Computed values

* Mg$_5$ZnSSe$_5$ (No. 146): HSE06 average volume per atom 25.1 Å^3/atom
* HfSnPtTe$_6$ (No. 156): r2SCAN+rVV10 average DOS within approximately ±0.2 eV of the Fermi level 0.277 states/eV per atom
* Ni2Pt (P-3m1): r2SCAN+SOC average DOS within approximately ±0.2 eV of the Fermi level 1.187 states/eV per atom, largest local magnetic moment (spin contribution) 0.826 μ_B, largest magnitude of the atomic orbital moment μ$_L$ 0.054 μ_B
* Al$_2$SbP (No. 122), at 2 GPa: TPSS average volume per atom 25.3 Å^3/atom
* VBr3 (C2/m), no spin: SOGGA11 (remark: doubtful: it includes the strain energy of another functional's geometry) energy relative to the solution obtained from ferromagnetic initial spins 686.4 meV per V atom
* Ba$_2$TlSbO$_6$ (No. 148): AM05 (remark: doubtful) direction-averaged optical dielectric constant 6.112, directionally averaged long-wavelength refractive index 2.472
* NdCuIn$_3$ (No. 107): PBEsol average volume per atom 23.0 Å^3/atom
* Sr$_2$TeCl$_2$ (No. 164), on the lattice of Ca2TeCl2: HSE06+D3(BJ) effective mass of electrons 0.43 m0